First-principles data

When trigonal SrNi$_{2}$Sb$_{2}$ (P$\bar{3}$m1, #164) is calculated with PBEsol, the D(E) averaged from about 0.2 eV below to about 0.2 eV above E$_{F}$ is 0.623 states/eV per atom.

When tetragonal CaRu$_{2}$As$_{2}$ (I4/mmm, #139) is calculated with MS-B86bl, the D(E) averaged from about 0.2 eV below to about 0.2 eV above E$_{F}$ is 0.287 states/eV per atom.

When Zr2C (P-3m1) is calculated with HSEsol, the calculated band gap is 0.00 eV.

We ran PBEsol on hexagonal V$_{4}$B$_{2}$SnGe (P$\bar{6}$m2, #187) (remark: without LO-TO splitting) and found that its top zone-centre optical mode is 680 cm^-1.

We ran LDA on HfTiAg (P4/nmm) and found that its D(E) averaged from about 0.2 eV below to about 0.2 eV above E$_{F}$ is 0.518 states/eV per atom.

We ran optPBE-vdW on PdNi3Si4 (Amm2) (+2% biaxial strain in the (100) plane) and found that its D(E) averaged from about 0.2 eV below to about 0.2 eV above E$_{F}$ is 0.313 states/eV per atom, its energy difference ΔE with respect to the unstrained lattice is 5.063 meV atom⁻¹ and its average in-plane stress (tensile positive) is 2.582 GPa.

When monoclinic SbN$_{2}$S$_{2}$ (C2/m, #12) is calculated with rVV10, the volume per atom is 23.2 A^3/atom.

We ran PET-OMAD-S (machine-learned potential) on orthorhombic TaRh$_{2}$ (Cmmm, #65) (ε$_{biax}$ = +1.6% in the (001) plane, all other strains zero) and found that its frequency of the lowest Γ-point optical mode (negative values denote imaginary frequencies) is 80.13 cm^-1.

We ran LDA on monoclinic SnTi$_{2}$S$_{6}$ (C2/m, #12) (remark: doubtful: it includes the strain energy of another functional's geometry) and found that its E$_{f}$ is -1.08 eV atom⁻¹.

When tetragonal ZrCoNiSi$_{2}$ (I$\bar{4}$m2, #119) is calculated with AM05, the E$_{f}$ is -0.90 eV atom⁻¹.

When CuAgSn (R-3m) is calculated with PBEsol, the volume per atom is 18.8 A^3/atom.

When trigonal Cu$_{3}$Al$_{3}$SeS$_{5}$ (P31m, #157) is calculated with PBEsol, the frequency of the lowest Γ-point optical mode (negative values denote imaginary frequencies) is 54.56 cm^-1.